Calculated properties

Crystal, Symmetry, Case, Method, Result
orthorhombic MgInAlO4, No. 74, -, r²SCAN, unit-cell edge length a 5.918 Å; b 6.128 Å; lattice parameter c 8.591 Å; density 4.905 g/cc; ⟨d_NN⟩ 1.973 Å
Mg4Rh3Cu, R-3m, -, PBEsol, lowest ω_opt(Γ) (< 0 if imaginary) 99.70 cm⁻¹; phonon-limited basal-plane resistivity at 300 K 7.377 micro-ohm cm; e-ph resistivity at 300 K (I ∥ c) 7.662 micro-ohm cm; electron-phonon mass enhancement parameter λ 0.159; electronic mean free path ℓ at 300 K 20.61 nm
L21 ZrRu2Sn, -, +1% biaxial strain parallel to (001), PBEsol, lowest ω_opt(Γ) (< 0 if imaginary) 181.0 cm⁻¹
rhombohedral Sr2Au3Si, No. 166, -, PET-OMat-S (machine-learned potential), VRH shear modulus G 16.48 GPa; VRH-averaged elastic modulus E 45.14 GPa; elastic stiffness c11 81.09 GPa; elastic stiffness c12 48.85 GPa; elastic stiffness c13 41.30 GPa; elastic stiffness c33 93.72 GPa